Within HISS, PbSn₂S₂Se(110) in Cmc2₁, No. 36 (t_film = 11.3 Å) (remark: doubtful: the cell's symmetry or starting geometry may have kept it from a lower structure) is found to have an electron affinity (EA) of 3.22 eV.
CdZnSSe(100) in Pmn2₁, No. 31 (t_film = 8.1 Å) was studied in r2SCAN+D4, where its electron affinity (EA) equals 3.81 eV.
Within hybrid DFT (HSE06), GaAl₄N₅(100) in I4̄, No. 82 (t_film = 3.5 Å) is found to have an electron affinity (EA) of 4.55 eV.
CdInSbS(112̄0) in R3m, No. 160 (t_film = 11.0 Å) was studied in TM, where its electron affinity (EA) equals 3.99 eV.
Within DFT (r2SCAN), SrAgVTe₃(100) in P2₁/m, No. 11 (t_film = 7.6 Å) is found to have an electron affinity (EA) of 4.74 eV.
Rb₂PtAs₂(100) in Cmcm, No. 63 (t_film = 6.6 Å) was studied in HLE16, where its electron affinity (EA) equals 1.18 eV.
Within DFT (PBEsol), LiSbS(100) in P2₁/m, No. 11 (t_film = 8.8 Å) is found to have an electron affinity (EA) of 4.02 eV.
Within HISS+SOC, LaAgPb(112̄0) in P6₃mc, No. 186 (t_film = 4.9 Å) is found to have an electron affinity (EA) of 3.60 eV.